Calculated properties

1. In3AlAs4 (P-43m, #215), point defect Li_In, chemically ordered alloy: HSE distance from the Li atom to its nearest neighbour, As (charge 0) 2.47 Å, displacement of the Li atom from the lattice site (charge 0) 0.14 Å, distance from the Li atom to its nearest neighbour, As (charge -1) 2.48 Å, displacement of the Li atom from the lattice site (charge -1) 0.01 Å